Computed values

RPBE on r²SCAN geometries predicts that Zr impurity in cubic RhAl (rhodium aluminide) [Pm-3m, #221] (rich limits set by the pure elements or spontaneous vacancies, ignoring other compounds) (remark: the same calculation in r2SCAN missed its lab check) has an activation energy for Al-vacancy-mediated diffusion at equilibrium under Rh-rich conditions, referenced to the most stable site of 2.07 eV and an activation energy for Al-vacancy-mediated diffusion at equilibrium under Al-rich conditions, referenced to the most stable site of 3.66 eV.
rev-vdW-DF2 gives CNH2 adsorbed on Pt(111) (remark: this method missed its lab check) a formation energy referenced to gas-phase CH4, NH3 and H2 of 0.53 eV.
r²SCAN+rVV10 gives CHF3 on fluorinated bixbyite In2O3(111) (3.4 bridging F/nm²) (coverage 0.56 per nm², intact) a q_ads (Bader, net) of -0.01 e and an adsorption-induced change in vacuum level, ΔE_vac of -0.12 eV.
r²SCAN+rVV10 gives a surface Ru atom (bonded to 9 Ru, and to N and Hf of the adsorbate; 0.2 Å above the adsorbate-free surface's top heavy atom; one of 2 alike) beside intact adsorbed Hf(NEt2)4 on bare Ru(0001) slab (coverage 0.63 per nm²) a minimum bond distance r_min(Ru–Ru) of 2.64 Å, a length of the longest ruthenium–ruthenium bond of 2.89 Å, a Ru(surface)-N(adsorbate) bond distance of 2.27 Å and a Ru(surface)-Hf(adsorbate) bond distance of 2.84 Å.
r²SCAN predicts that an O atom (bonded to 3 Ga; 3.15 Å from the defect) at an O vacancy with one H 2.1 Å away (charge -1; as H on metal; the missing O was bonded to 2 In and 1 Ga; the metals nearest to the vacant site are Ga at 1.6 Å, In at 2.0 Å, In at 2.2 Å, In at 3.7 Å and Ga at 3.7 Å) in amorphous In-Ga oxide (In:Ga = 1:1) (remark: not checked against measurements; a learned potential made the glass; it may ionize in a larger cell; metals trap two of the electrons, and in HSE06 such forms are almost never as stable as charge +1; without the cell's charged background, about 0.2 eV higher per unit of positive charge; with the core hole its sign may differ) has an O 1s XPS binding energy shift (initial-state approximation) referenced to the mean of all O sites in the defect-free film of 0.92 eV and an initial-state O 1s core-level shift (CLS) from the same atom's binding energy in the pristine structure of 0.01 eV.
harmonic transition-state theory on optB88-vdW//rev-vdW-DF2 gives the reaction cyclo[CCHCH2CHCHCHCHCH]* → cyclo[CCCH2CHCHCHCHCH]* + H* on Al/Cu-terminated θ-CuAl2(101) (remark: the same calculation in rev-vdW-DF2 missed its lab check on barriers) a log₁₀ of the forward rate constant k_f (s⁻¹) at 200 °C of 2.6, a log₁₀ of the forward rate constant k_f (s⁻¹) at 300 °C of 4.4, a log₁₀ of the forward rate constant k_f (s⁻¹) at 400 °C of 5.8 and a base-10 logarithm of the per-site reverse rate constant in s⁻¹ at 300 °C and unit coverages of 4.0.
HSE gives Cr at an interstitial site (Cr_i) in AlN (aluminum nitride) (charge +3, 3 unpaired electrons) a Cr–Al interatomic distance (2 closest Al neighbours) of 2.33 Å, a spring constant along the Cr–Al axis for each of the 2 nearest Al atoms of 10.9 eV/Å², an interatomic distance r(Cr–N) to the 6th closest N atom of 2.37 Å, a k_stretch(Cr–N) for the 6th nearest N of -1.9 eV/Å², a 3rd shortest Cr–Al interatomic distance of 2.42 Å and a Cr–Al stretching force constant for the 3rd nearest Al atom of 8.7 eV/Å².
r²SCAN predicts that an O atom (bonded to 3 Ga at 1.85 to 1.87 Å) (the higher in coupling of 2 such) in amorphous InGaO_x (In/Ga = 1/5) (defect-free, quenched sample 3) (remark: such values missed their lab check; a learned potential made the glass) has a ¹⁷O quadrupolar coupling constant C_Q of 7.01 MHz and an asymmetry η_Q of the quadrupole coupling tensor of 0.18.
LAK on r²SCAN geometries gives an O atom (bonded to 3 Ga; 3.24 Å from the defect) at an O vacancy with one H 2.3 Å away (charge -1; as H on metal; the missing O was bonded to 1 In and 3 Ga; the metals nearest to the vacant site are Ga at 1.6 Å, Ga at 1.7 Å, Ga at 2.3 Å, In at 2.7 Å and Ga at 3.3 Å) in amorphous In-Ga oxide (In:Ga = 1:2) (remark: such values missed their lab check; a learned potential made the glass; metals trap two of the electrons, and in HSE06 such forms are almost never as stable as charge +1) a ¹⁷O quadrupolar coupling constant C_Q of 6.58 MHz.
LAK on r²SCAN geometries predicts that an O atom (bonded to 1 In and 2 Ga; 3.64 Å from the defect) at interstitial H (charge -1; as a hydroxyl; nearest metals Ga at 2.4 Å, Ga at 2.4 Å, Ga at 2.5 Å, In at 2.6 Å and Ga at 2.8 Å) in amorphous In-Ga-Zn oxide (In:Ga:Zn = 1:4:1) (remark: such values missed their lab check; a learned potential made the glass; metals trap two of the electrons, and in HSE06 such forms are almost never as stable as charge +1; includes a lasting rearrangement of the glass) has a ¹⁷O quadrupolar coupling constant C_Q of 5.48 MHz.
LAK on r²SCAN geometries gives an In atom (bonded to 6 O; 3.35 Å from the defect) at interstitial H (charge -1; as H on metal; nearest metals Zn at 1.9 Å, In at 1.9 Å, In at 2.1 Å, In at 3.1 Å and In at 3.2 Å) in amorphous In-Ga-Zn oxide (In:Ga:Zn = 3:1:1) (remark: such values missed their lab check, which had only other elements; a learned potential made the glass; usually not the lowest form at this charge; includes a lasting rearrangement of the glass; the sign means little, as η is near 1) a ¹¹⁵In NQCC (C_Q) of 152 MHz.
RPBE at r²SCAN's lattice gives Mg replacing Zn complexed with Si replacing Zn (Mg_Zn–Si_Zn) in ZnO (zinc oxide) (charge +2, Cs symmetry, local vibrational mode: the 3rd highest of 9 found about its light atoms) (remark: its lab check passed, but had no case like this; further local modes may be missing) a harmonic wavenumber of 818 1/cm.